- Ba2MgIn3 in Fmmm: DFT (r2SCAN) hyperbolic bandwidth 0.00 eV, average interband contribution to Im(ε) in the 800–2500 nm range 30
- Nb5GaP2 in I4/mcm: DFT (r2SCAN) hyperbolic bandwidth 0.00 eV, average interband contribution to Im(ε) in the 800–2500 nm range 40
- Y2Au7Al12 in P-3: DFT (r2SCAN) hyperbolic bandwidth 0.00 eV, average interband contribution to Im(ε) in the 800–2500 nm range 39
- La3Mg3Zn8 in Immm: DFT (r2SCAN) hyperbolic bandwidth 0.00 eV, average interband contribution to Im(ε) in the 800–2500 nm range 47